Simulation summary

1. HfO2 (amorphous, 6.7 surface OH per nm²), N atom (bonded to 2 N, and to Hf of the surface) of intact adsorbed benzotriazole, at a coverage of 0.84/nm²: r2SCAN ΔSCF on r2SCAN+rVV10 geometries (remark: not checked against measurements; one small patch, and a learned potential made the glass) initial-state part of the N 1s shift (relative to N bonded to 2 N in gaseous benzotriazole) 0.81 eV
2. normal-density SiO2 continuous random network generated by bond switching, one He atom, most favorable site in one cell, center to nearest glass atom 3.1 Å before insertion, shortest contact after insertion 3.11 Å for He–O: r2SCAN+rVV10 (remark: not checked against measurements; the glass is a bond-switching model) incorporation energy E_inc (free-gas reference, negative means bound) -0.05 eV, ZPE correction to the solution energy 0.01 eV